| formula | case | functional | remark | result |
|---|---|---|---|---|
| reduced-density amorphous InGaZnO4 (ρ = 5.24 g cm⁻³) | O atom (neighbours Zn at 1.97 Å (which has 5 O), In at 2.06 Å (5 O), In at 2.06 Å (5 O)), defect-free, quenched sample 2, 1 eV broadening, energy scale calibrated to ZnO's measured peak | r2SCAN with half a core hole | such values missed their lab check; a learned potential made the glass | photon energy at which the O K-edge absorption cross section first reaches 0.25 Mb 531.04 eV; center of gravity of the O K-edge absorption from 528 to 548 eV 538.60 eV; X-ray absorption peak energy Ep (O K edge, 1st of 5 peaks) 534.5 eV; absorption peak position E_peak at the O K edge (peak 2 of 5) 536.6 eV; photon energy at the 3rd of 5 O K-edge absorption maxima 540.4 eV; position of the 4th of 5 absorption peaks at the O K edge 543.5 eV |
| amorphous oxide of In and Ga in the atomic ratio 3:1 | Ga atom (bonded to 4 O; 3.69 Å from the defect) at interstitial H (charge -1; as a hydroxyl; nearest metals Ga at 2.4 Å, Ga at 2.5 Å, In at 2.7 Å, Ga at 2.8 Å and In at 3.0 Å) | r2SCAN | such values missed their lab check; a learned potential made the glass; it may ionize in a larger cell; metals trap two of the electrons, and in HSE06 such forms are almost never as stable as charge +1; includes a lasting rearrangement of the glass; the sign means little, as η is near 1 | NQCC C_Q for Ga-71 -18.5 MHz; EFG asymmetry parameter η 0.99 |